First-principles data

Within BLYP, CuCa [#221] is found to have a volume of 23 Å3/atom. Sr2PdO4 [Cmmm] was studied in SevenNet-l3i5 (machine-learned potential), where its volume equals 17 Å3/atom. BeCaBaSb₂ [#36] was studied in AM05, where its volume equals 29 Å3/atom. Au₂RhY [#139] was studied in MACE-MPA-0 (machine-learned potential), where its volume equals 19 Å3/atom.